Calculated properties

ZnIn$_{2}$S$_{2}$TeSe (space group P1) by optB86b-vdW (remark: doubtful: it includes the strain energy of another functional's geometry) -> energy of mixing from ZnIn2S2Se2 and ZnIn2S2Te2 in the P1 structure 3.120 meV/atom